According to Eliashberg theory (on r2SCAN's linear response, with PBEsol's spin-orbit correction), HfSiAs (#129) has a λ × mean-squared phonon energy from r2SCAN (SOC correction included, if any) of 232 meV² and an α²F-weighted log-average phonon energy from r2SCAN, including any correction for SOC of 18.8 meV.

According to r²SCAN, BaHf(BO3)2 (#148) has a density of 5.53 g/cm^3, an energy relative to the most stable decomposition products of -34 meV atom⁻¹ and a cohesive energy per atom of 6.99 eV/atom.

At the r²SCAN level, Ni7Cu2 (P-31m) shows a highest magnetic moment on any atom of 0.74 μ_B, a μ0M of 0.55 T, an absolute DOS spin polarization at EF of 72 % and a lowest energy among non-FM spin configurations, referenced to FM of 15 meV per magnetic atom.

According to r²SCAN, Hf4WN4 (#87) has a calculated electronic band gap of 0.0 eV.

According to r²SCAN, Sm2Ge2O7 (31-1) (#12) has a surface formation energy of 1.1 J/m².

At the r²SCAN level, Sr3Ni2Cu4P6 (#71) shows a volume of 17 Å³/atom.

According to Eliashberg theory (on r2SCAN's linear response, with PBEsol's spin-orbit correction), Lu3Sb2Se (#71) has a linear specific heat coefficient γel (r2SCAN, incl. any SOC correction) of 4.75 mJ/(mol K²), a r2SCAN superconducting critical temperature from the anisotropic Eliashberg equations with any spin–orbit coupling (SOC) correction applied of 0.0 K, an EPC constant λ of 0.26, a r2SCAN superconducting transition temperature from isotropic Eliashberg theory including any spin-orbit correction of 0.0 K, a λ × mean-squared phonon energy from r2SCAN (SOC correction included, if any) of 45 meV² and a logarithmic average phonon frequency ω_log of 11.4 meV.

At the r²SCAN level, Ti3CrAl2 (Cmmm) shows a density of 4.54 g/cm^3, an energy relative to the most stable decomposition products of 45 meV atom⁻¹, a cohesive energy per atom of 4.41 eV/atom and a total DOS at the Fermi energy of 0.28 per eV per atom.